Computed values

We ran DFT-r2SCAN on W_Ni at the Σ5 (310)[001] STGB of CsCl-type NiAl (solute swapped for a Ni atom 1.2 Å from the plane of the boundary, one per 0.78 nm² of boundary area) (remark: not checked against measurements) and found that its E_seg vs. substitutional solute in bulk NiAl (E_seg < 0: segregation favored) is -0.45 eV.
When titanium substituting for aluminum at the coincidence interface of NiAl(110) with body-centered cubic tantalum (110) (one impurity atom per 0.70 nm², near-coincidence match of 2:3 surface cells, in-plane rotation 0°, misfit accommodated by straining the tantalum 0.1% and 0.1%) is calculated with RPBE (remark: not checked against measurements; an idealized interface, with no sites tried inside the Ta), the impurity segregation energy at the most favourable site with respect to a substitutional lattice site in bulk NiAl (negative = exothermic) is -0.10 eV.
When Ru substituting for Al at the coincidence interface of NiAl(110) with Ru(0001) (one impurity atom per 0.93 nm², near-coincidence match of 8:15 surface cells, in-plane rotation 30°, misfit accommodated by straining the ruthenium -0.2% and -2.2%) is calculated with DFT-PBEsol (remark: not checked against measurements; an idealized interface, with no sites tried inside the Ru), the impurity segregation energy at the most favourable site with respect to a substitutional lattice site in bulk NiAl (negative = exothermic) is -0.29 eV.